Simulation summary

crystal  symmetry  system  theory  remark  result
Ni₂PdCo₃Fe₂  Pmm2  +2.4% shear strain between [001] and [010]  MACE-MPA-0 (machine-learned potential)  -  energy relative to the unstrained cell 2.479 meV/atom; shear stress 2.777 GPa
PbSnGe₂  P-4m2  -0.75% uniaxial strain along [100]  PBE  -  energy relative to the unstrained cell 0.300 meV/atom; uniaxial stress, positive in tension -0.406 GPa
CuAu-ordered AlGaAs2  P-4m2  +1.5% biaxial strain in the (110) plane  GFN1-xTB (tight binding)  -  energy relative to the unstrained cell 2.520 meV/atom; mean in-plane stress, positive in tension 1.149 GPa
SmSI-type HfNCl  -  +1.6% biaxial strain in the (0001) plane  PBE+D3(BJ)  -  energy relative to the unstrained cell 6.587 meV/atom; mean in-plane stress, positive in tension 3.773 GPa
ZrSi₂O₆  C222  +3.6% biaxial strain in the (001) plane, other dimensions held  r2SCAN  -  energy relative to the unstrained cell 29.19 meV/atom; mean in-plane stress, positive in tension 7.638 GPa
ZnHgCdTe₃  P3m1  +0.8% uniaxial strain along [11-20]  Stillinger-Weber (force field)  -  energy relative to the unstrained cell 0.352 meV/atom; uniaxial stress, positive in tension 0.455 GPa
osbornite (TiN)  -  +1.5% uniaxial strain along [110]  MEAM (force field)  -  energy relative to the unstrained cell 2.709 meV/atom; uniaxial stress, positive in tension 5.976 GPa
CuCo  P6₃/mmc  +0.5% biaxial strain in the (0001) plane  MEAM (force field)  -  energy relative to the unstrained cell 0.545 meV/atom; mean in-plane stress, positive in tension 1.469 GPa
Zr4GeSb7  Pm  -1.6% biaxial strain in the (001) plane  PET-MAD-S 1.6 (machine-learned potential)  -  energy relative to the unstrained cell 6.178 meV/atom; mean in-plane stress, positive in tension -2.679 GPa
NbZrN₂  P-6m2  +4.5% uniaxial strain along [11-20]  PET-OMat-S (machine-learned potential)  -  energy relative to the unstrained cell 26.93 meV/atom; uniaxial stress, positive in tension 15.82 GPa
AlGaNAs  Pmm2  +1.5% uniaxial strain along [100]  r2SCAN  -  energy relative to the unstrained cell 1.695 meV/atom; uniaxial stress, positive in tension 2.380 GPa
double perovskite WCa₃O₆  -  -0.8% biaxial strain in the (001) plane  PBE  -  energy relative to the unstrained cell 1.467 meV/atom; mean in-plane stress, positive in tension -2.031 GPa
Cr₂CuAgO₄  C2/m  +6.75% shear strain between [100] and [010]  SevenNet-l3i5+D3(BJ) (machine-learned potential)  -  energy relative to the unstrained cell 3.162 meV/atom; shear stress 1.307 GPa
BN  P-6m2  -2.4% biaxial strain in the (0001) plane, other dimensions held  r2SCAN+rVV10  -  energy relative to the unstrained cell 38.75 meV/atom; mean in-plane stress, positive in tension -30.80 GPa
VTiSi2  Cmmm  +3% uniaxial strain along [001]  LDA  doubtful  energy relative to the unstrained cell 5.325 meV/atom
SnSi₃Ge₄  Amm2  -1.2% uniaxial strain along [010]  PBEsol  -  energy relative to the unstrained cell 1.370 meV/atom; uniaxial stress, positive in tension -1.534 GPa